First-principles data

[r2SCAN] Au₂Pb (space group Fm-3m, No. 225): mean distance to the nearest neighbour = 2.890 Å, lattice constant a = 6.673 Å, mean distance from the Pb site to its 8 nearest neighbours = 2.890 Å
[r2SCAN] Ta₅WCo₆ (space group Immm, No. 71), fixed Ta₅WMo₆ cell: mean distance to the nearest neighbour = 2.756 Å, mean distance from the Co site to its 8 nearest neighbours = 2.776 Å